First-principles data

1. W2Mo2S7Te (space group No. 156), As_S center (site 5 of 7), 1 out of 21: DFT (PBEsol) (remark: doubtful) net spin moment of the cell 0.239 μB, largest spin moment on one atom 0.053 μB